Calculated properties

Formula & Symmetry & Theory & Result \\
\hline
HfPd5 & C2/m & r2SCAN+rVV10 & D_calc 12.78 g/cm3; decomposition energy (negative if stable) 62 meV per atom; cohesive energy per atom 5.40 eV/atom; DOS(E_F) 0.40 per eV per atom \\
Ca2NdTaO6 & Pc, no. 7 & r2SCAN & D_calc 6.21 g/cm3; decomposition energy (negative if stable) -9 meV per atom \\